DFT results

A Ga atom (bonded to 5 O; 3.68 Å from the defect) at interstitial H (charge -1; as H on metal; nearest metals In at 1.9 Å, In at 1.9 Å, Ga at 2.8 Å, Ga at 2.8 Å and Zn at 3.2 Å) in amorphous InGaZnO4 was studied in LAK on r²SCAN geometries (remark: such values missed their lab check; a learned potential made the glass; usually not the lowest form at this charge; includes a lasting rearrangement of the glass), where its ⁷¹Ga quadrupolar coupling constant C_Q equals -9.5 MHz.

Within DD-r²SCAN, an O dopant on a P site neighboring a Si dopant on a Ga site in zinc-blende gallium phosphide in F-43m (minimum-energy configuration at every charge state) (remark: the pair may not be bound; not checked against measurements) is found to have a ΔV_rel (q = +2, EF = EV) of -2.8 Å³, a relaxation volume at charge +2, Fermi level at the bottom of the conduction band of -8.6 Å³, a lowest (most negative or least positive) strain derivative of the formation energy among defect orientations, (001) biaxial tension, charge state +2, Fermi level at the valence band maximum of -12 meV/%, a biaxial strain coefficient of the defect formation energy ((001) plane, tensile positive), highest value over all orientations, charge state +2, Fermi energy at the valence-band edge of 78 meV/%, a strain derivative of the defect formation energy for uniaxial stress along [110] (tensile strain positive), charge state +2, EF at the VBM, minimum over defect orientations of -17 meV/% and an upper limit over orientations of the formation energy vs. tensile strain slope, uniaxial stress along [110], charge +2, Fermi energy at the valence band edge of 85 meV/%.

the aqueous half-reaction [Cr(OH)2(H2O)4]⁺ + e⁻ ⇌ [Cr(OH)2(H2O)3] + H2O was studied in PBE0-D3(BJ)/SMD//B3LYP-D4 with no outer waters and a literature proton hydration energy (remark: the same calculation in ωB97M-V/SMD missed its lab check; the method's mean absolute error on like measurements is 0.38 V), where its standard electrode potential relative to the standard hydrogen electrode (SHE) equals -0.81 V.

ZrO2 (polar orthorhombic Pca2₁) doped with Ca on 3.12% of the cation sublattice and charge-balanced by vacancies on 1.56% of O sites (film orientation (111), biaxial strain -2%, one Zr31CaO63 SQS, switching path: uniform, via tetragonal) was studied in HSE06 on r²SCAN+rVV10 geometries, where its computed Eg (at the transition state) equals 5.24 eV.

Within ωB97M-V//ωB97X-D3(BJ), the gas-phase dissociation IrCp(CO)(OH2) → Ir(CO)(OH2) + Cp (remark: not checked against measurements) is found to have a BDE at 0 K of 2.85 eV.

An O atom (bonded to 2 In and 2 Zn; 2.68 Å from the defect) at an O vacancy holding two H (charge 0; as two H on metals; the missing O was bonded to 2 In and 1 Ga; nearest metals Ga at 1.8 Å, In at 2.1 Å, Zn at 3.0 Å, In at 3.2 Å and Zn at 3.4 Å) in amorphous In-Ga-Zn oxide (In:Ga:Zn = 5:1:6) was studied in LAK on r²SCAN geometries (remark: such values missed their lab check; a learned potential made the glass; includes a lasting rearrangement of the glass), where its ¹⁷O quadrupolar coupling constant C_Q equals -2.31 MHz.

A Hf dopant on a Ga site in zinc-blende gallium arsenide (N_defect = 1e20 cm^-3, charge state +1, free-carrier scattering omitted) was studied in PBEsol (partly with r²SCAN force constants) + T-matrix and Boltzmann transport (remark: the same calculation in r2SCAN missed its lab check on dopants that give free carriers; the defect's scattering is probably a little low; from a small supercell, whose images affect the defect strongly), where its mode-averaged phonon-defect scattering rate at ν = 0.5 THz equals 0.15 ns⁻¹, its mode-averaged phonon-defect scattering rate at ν = 1 THz equals 4.2 ns⁻¹, its mode-averaged phonon-defect scattering rate at ν = 1.5 THz equals 120 ns⁻¹, its mode-averaged phonon-defect scattering rate at ν = 2 THz equals 94 ns⁻¹, its mode-averaged phonon-defect scattering rate at ν = 3 THz equals 46 ns⁻¹ and its mode-averaged phonon-defect scattering rate at ν = 4 THz equals 18 ns⁻¹.

Within PBE0-D3(BJ)//ωB97X-D3(BJ), gaseous Ir(hfac)⁻ (doublet, anion of: (hexafluoroacetylacetonato)iridium) is found to have an electronic energy of the quartet relative to the doublet of 0.50 eV.